First-principles data

r2SCAN+rVV10 run on Th4Sb2AsP (P2/m) finished: P 3p partial density of states at the Fermi level per eV per P atom = 0.039
r2SCAN run on TiFe₃ (Fm3̄m) finished: Ti 3d partial density of states at the Fermi level per eV per Ti atom = 0.48, Fe 3d partial density of states at the Fermi level per eV per Fe atom = 0.57
r2SCAN run on ScNi₄Ag (F4̄3m) finished: Sc 3d partial density of states at the Fermi level per eV per Sc atom = 0.54, Ni 3d partial density of states at the Fermi level per eV per Ni atom = 0.87, Ag 4d partial density of states at the Fermi level per eV per Ag atom = 0.038
r2SCAN run on La₂AgIn₃ (P3m1) finished: La 5d partial density of states at the Fermi level per eV per La atom = 0.22, La 4f partial density of states at the Fermi level per eV per La atom = 0.017, Ag 4d partial density of states at the Fermi level per eV per Ag atom = 0.017, In 5s partial density of states at the Fermi level per eV per In atom = 0.005, In 5p partial density of states at the Fermi level per eV per In atom = 0.064
r2SCAN+rVV10 run on Na2TlHgCl6 (R3) finished: Tl 6s partial density of states at the Fermi level per eV per Tl atom = 1.23, Tl 6p partial density of states at the Fermi level per eV per Tl atom = 0.012, Hg 5d partial density of states at the Fermi level per eV per Hg atom = 0.043, Cl 3p partial density of states at the Fermi level per eV per Cl atom = 0.27
r2SCAN run on YMg₂Ag₂Sn₂ (R3̄m) finished: Y 4d partial density of states at the Fermi level per eV per Y atom = 0.68, Ag 4d partial density of states at the Fermi level per eV per Ag atom = 0.029, Sn 5s partial density of states at the Fermi level per eV per Sn atom = 0.017, Sn 5p partial density of states at the Fermi level per eV per Sn atom = 0.29
r2SCAN+rVV10 run on titanium(IV) telluride (TiTe₂) (P6₃mc) finished: Ti 3d partial density of states at the Fermi level per eV per Ti atom = 1.00, Te 5s partial density of states at the Fermi level per eV per Te atom = 0.007, Te 5p partial density of states at the Fermi level per eV per Te atom = 0.14
r2SCAN run on Ba₃YSn₂O₉ (P3̄m1) finished: Ba 5d partial density of states at the Fermi level per eV per Ba atom = 0.034, Y 4d partial density of states at the Fermi level per eV per Y atom = 0.010, Sn 5s partial density of states at the Fermi level per eV per Sn atom = 0.00, Sn 5p partial density of states at the Fermi level per eV per Sn atom = 0.006, O 2p partial density of states at the Fermi level per eV per O atom = 0.63